DFT results

Q: What does HSE06 give for ZrAl2Mn3 (P4/mmm) (remark: without LO-TO splitting)?
A: The top optical phonon is 273 cm-1.